Computed values

- ScZr3O (Pm-3m): OFR2 density of states within about 0.2 eV of the Fermi level 1.033 states/eV per atom
- ordered Mg0.5Zn0.5S (P3m1): mBEEF computed band gap 3.27 eV
- HgZn3Se2Te2 (R3m), +2% uniaxial strain along [1-100], other dimensions held: MACE-MPA-0 (machine-learned potential) (remark: without LO-TO splitting) top optical phonon 200 cm-1
- Ba2MgP2 (Cmc21): PET-MAD-S 1.6+D3(BJ) (machine-learned potential) shear modulus (Hill average) 25.64 GPa, Young's modulus (Hill average) 63.62 GPa, Poisson's ratio (Hill average) 0.241, longitudinal speed of sound in a polycrystal 4.337 km/s, transverse speed of sound in a polycrystal 2.534 km/s, elastic Debye temperature 269.2 K
- ZrTa2PdZn2 (I4mm): r2SCAN (remark: doubtful: the cell and its end members may not have kept one structure) energy of mixing from Zr3PdZn2 and Ta3PdZn2 in the P4/mmm structure 23.68 meV/atom
- CsTaOBr2Cl2 (C2): PBEsol shear modulus (Hill average) 9.68 GPa, Young's modulus (Hill average) 23.48 GPa, highest zone-centre vibration of the computed cell 568.1 cm⁻¹, energy of mixing from CsTaOCl4 and CsTaOBr4 in the C2 structure -3.445 meV/atom, Poisson's ratio (Hill average) 0.213, longitudinal speed of sound in a polycrystal 2.350 km/s
- NiAuIn4 (P4/mmm): PET-OMAD-S (machine-learned potential) shear modulus (Hill average) 29.78 GPa, Young's modulus (Hill average) 79.22 GPa, highest zone-centre vibration of the computed cell 188.5 cm⁻¹, Poisson's ratio (Hill average) 0.330, longitudinal speed of sound in a polycrystal 3.541 km/s, transverse speed of sound in a polycrystal 1.783 km/s
- HfZn2Si (P4/mmm): PBEsol (remark: without LO-TO splitting) top optical phonon 309 cm-1
- Sn2SSe2Te (P3m1): HSE06+D3(BJ) volume 24.9 Å³/atom
- Co4Pd (Immm): GAM energy of formation 0.05 eV/atom
- CaZnSn (P63/mmc): HSE06 computed band gap 0.00 eV
- ordered Ta2.5Nb0.5C2 (P4/m), under 3 GPa pressure: r2SCAN (remark: without LO-TO splitting) top optical phonon 570 cm-1
- FeIr7 (Fm-3m), under 10 GPa pressure: HSE06 (remark: not the ground state) net moment 0.59 μB/atom
- CaScTiPt2 (I-4m2): PET-OMAD-S (machine-learned potential) volume 20.7 Å³/atom
- lonsdaleite silicon, -1% (11-20) biaxial strain: LDA lowest optical phonon at the zone centre (negative if imaginary) 88.26 cm⁻¹
- HfSnS2Te2 (P3m1), +3% uniaxial deformation along [11-20]: SCAN computed band gap 0.00 eV